C7H2N2S2F3 in P-1, wavelength: 589 | HSE06 with independent particles | electronic dielectric constant ε∞ (HSE06, IPA) 4.02